Calculated properties

Task: estimate the DD-PBE0 on HSE06 geometries result for substitutional tantalum on the hafnium site adjacent to substitutional lutetium on the hafnium site in monoclinic HfO2 (P2_1/c, No. 14) (charge -1, spin 1/2, about C1 symmetry, nucleus: Ta with 7 O at 2.00 to 2.24 Å, part of the defect and with the most spin) (remark: transition-metal guests' couplings missed their lab check; much of the isotropic part may be the PAW potential's error; the PAW potential made test molecules' isotropic parts too large; the orbital term is left out, and may be large; the isotropic part lacks core polarization).
Answer: A_iso(¹⁸¹Ta) -538 MHz